Simulation summary

formula & space group & case & method & remark & (001) out-of-plane strain [%] \\
\hline
HfTi5Sn4 & P4/m & +1.5% biaxial strain in the (001) plane & DFT-r2SCAN & - & -1.438 \\
Pt6AgAu & P4/mmm & -1.5% biaxial strain in the (001) plane & DFT-r2SCAN & - & 2.118 \\
InSc$_4$N$_5$ & I4/m & ε$_{biax}$ = -1.5% in the (001) plane & DFT-r2SCAN & - & 1.018 \\
SrCaPt$_4$Sb$_4$ & P4mm & ε$_{biax}$ = +1.5% in the (001) plane & DFT-r2SCAN & - & -1.891 \\
La$_2$Cu$_3$ZnSn$_4$ & P$\bar{4}$m2 & ε$_{biax}$ = +1.5% in the (001) plane & DFT-r2SCAN & - & -1.452 \\
InAl4As4Sb & I-4m2 & +0.8% biaxial strain in the (001) plane & DFT-HSE06 & - & -0.789 \\
MoFe$_2$Pt$_3$ & P4/mmm & ε$_{biax}$ = -0.8% in the (001) plane & DFT-PBEsol & - & 0.789 \\
V$_5$Ga$_4$ & I4/mmm & ε$_{biax}$ = +2.25% in the (001) plane & DFT-r2SCAN & - & -2.506 \\
ZrRh6Al & P4/mmm & +2% biaxial strain in the (001) plane & DFT-r2SCAN & - & -2.289 \\
Pb4GeS5 & I4 & -1.6% biaxial strain in the (001) plane & DFT-r2SCAN & - & 0.555 \\
Cr3FeCo4 & I4/mmm & +3% biaxial strain in the (001) plane & DFT-PBEsol & doubtful & -2.554 \\
Mg$_4$Sc$_6$HfZr & I4/mmm & ε$_{biax}$ = -2% in the (001) plane & DFT-r2SCAN & - & 2.837 \\